Computed values

Compound; System; Method; Remark; Result
bare Co(0001); "C atom (bonded to 3 H and N; one of 3 alike) of intact adsorbed NMe3, coverage 1.19 per nm²"; r2SCAN ΔSCF on r2SCAN+rVV10 geometries; its lab check passed, but had no case like this; binding energy of the C 1s photoemission line (zero at the Fermi level, calibrated using one measured line) 285.59 eV
a-Al₂O₃ (7.2 F/nm²); "C atom (bonded to 2 C and F; one of 2 alike) of intact adsorbed hexafluorobutadiene, surface concentration Γ = 0.90 nm⁻²"; PBEsol ΔSCF on r2SCAN+rVV10 geometries; "its lab check passed, but had no case like this; one small patch, and a learned potential made the glass; the surface is metastable, as it has a lower form"; C 1s core-level binding energy (CLBE, from the surface's pre-adsorption vacuum level, aligned to one measured peak) 294.24 eV
silanol-terminated SiO₂ (α-cristobalite, (101) face) with 4.9 single ≡Si–OH sites per nm²; "C atom (in a molecule with no bond to the surface; bonded to 3 H and Si; one of 2 alike) of intact adsorbed SiMe2(OMe)2, surface concentration Γ = 0.61 nm⁻²"; HSE06 ΔSCF on r2SCAN+rVV10 geometries; its lab check passed, but had no case like this; C 1s core-level binding energy (CLBE, from the surface's pre-adsorption vacuum level, aligned to one measured peak) 290.10 eV
(0001)-oriented β-Si₃N₄ with surface concentrations of 6.0 × 10¹⁴ NH₂/cm² and 6.0 × 10¹⁴ NH/cm²; "C atom (in C5H4F3O2, which has no bond to the surface; bonded to 3 F and C) of reacted trifluoroacetylacetone (enol) (split into C5H4F3O2 (with no bond to the surface) and H (on N)), surface concentration Γ = 0.67 nm⁻²"; r2SCAN ΔSCF on r2SCAN+rVV10 geometries; "its lab check passed, but had no case like this; other products may be lower; less sure, as electrons probably drifted into a level that the hole pulls down"; C 1s core-level binding energy (CLBE, from the surface's pre-adsorption vacuum level, aligned to one measured peak) 296.03 eV
monoclinic ZrO₂(1̄11) hydroxylated to 4.5 bridged OH groups/nm²; "C atom (bonded to H, 2 C and Hf; one of 2 alike) of intact adsorbed HfCp(NMe2)3, surface concentration Γ = 0.75 nm⁻²"; PBEsol ΔSCF on r2SCAN+rVV10 geometries; "its lab check passed, but had no case like this; partly dissociated, with a bond stretched by over 18%; at best metastable, as a reacted form is lower; a bond of the surface opens"; C 1s core-level binding energy (CLBE, from the surface's pre-adsorption vacuum level, aligned to one measured peak) 288.45 eV
fluorinated ZnO(101̄0) surface of wurtzite, 11.9 F per nm²; C atom (bonded to 2 C and N) of intact adsorbed aniline, surface concentration Γ = 0.75 nm⁻²; PBEsol ΔSCF on r2SCAN+rVV10 geometries; "its lab check passed, but had no case like this; the surface is metastable, as it has a lower form; a bond of the surface opens"; C 1s core-level binding energy (CLBE, from the surface's pre-adsorption vacuum level, aligned to one measured peak) 292.15 eV
pristine Ta(110); "C atom (in C5H12AlO; bonded to H, O and 2 C) of reacted AlMe2(OiPr) (split into C5H12AlO (on Ta) and H (on Ta)), surface concentration Γ = 0.81 nm⁻²"; RPBE ΔSCF on r2SCAN+rVV10 geometries; "its lab check passed, but had no case like this; other products may be lower"; binding energy of the C 1s photoemission line (zero at the Fermi level, calibrated using one measured line) 286.64 eV
pristine Pt(111); "C atom (in C2H5; bonded to 3 H and C; one of 2 alike) of reacted GaEt3 (split into C2H5Ga (on Pt) and 2 × C2H5 (on Pt)), surface concentration Γ = 0.94 nm⁻²"; RPBE ΔSCF on r2SCAN+rVV10 geometries; "its lab check passed, but had no case like this; other products may be lower"; binding energy of the C 1s photoemission line (zero at the Fermi level, calibrated using one measured line) 283.74 eV
hydroxylated hexagonal La2O3(0001), with 10.0 OH per nm²; "C atom (in C4H10AlO; bonded to H, O and 2 C) of the adsorbed product of the step O-H* + AlMe2(OiPr) → O-AlMe(OiPr)* + CH4, coverage 0.83 per nm²"; HSE06 ΔSCF on r2SCAN+rVV10 geometries; "its lab check passed, but had no case like this; one of several forms of this termination; the surface is metastable, as it has a lower form; the product may have lower forms; a little less sure, as it converged slowly"; C 1s core-level binding energy (CLBE, from the surface's pre-adsorption vacuum level, aligned to one measured peak) 290.43 eV
pristine Rh(111); C atom (bonded to N and 3 C) of intact adsorbed tBuNH2, surface concentration Γ = 1.01 nm⁻²; PBEsol ΔSCF on r2SCAN+rVV10 geometries; "its lab check passed, but had no case like this; the hole is probably overscreened in this small cell"; binding energy of the C 1s photoemission line (zero at the Fermi level, calibrated using one measured line) 286.27 eV
fluorinated (001)-oriented m-HfO₂ slab with 7.6 bridge-bonded F atoms per nm²; "C atom (bonded to 3 F and C; C-F 1.31 to 1.42 Å, C-C 1.55 Å) of intact adsorbed hexafluoroacetylacetone (enol), surface concentration Γ = 0.95 nm⁻²"; PBEsol ΔSCF on r2SCAN+rVV10 geometries; "its lab check passed, but had no case like this; one of several forms of this termination; the surface is metastable, as it has a lower form; at best metastable, as a reacted form is lower"; C 1s core-level binding energy (CLBE, from the surface's pre-adsorption vacuum level, aligned to one measured peak) 298.20 eV
non-passivated (112̄0) surface of 4H-SiC; "C atom (bonded to 3 H and N; the lower in binding energy of 2 such) of intact adsorbed SiMe3(NMe2), surface concentration Γ = 0.93 nm⁻²"; r2SCAN ΔSCF on r2SCAN+rVV10 geometries; "its lab check passed, but had no case like this; at best metastable, as a reacted form is lower"; "C 1s core-level binding energy (CLBE, from the surface's pre-adsorption vacuum level, aligned to one measured peak) 290.86 eV; XPS chemical shift of C 1s from the substrate component 3.05 eV; initial-state contribution to the C 1s core-level shift relative to the substrate peak 1.64 eV; screening component of the substrate-referenced carbon 1s binding-energy shift 1.41 eV"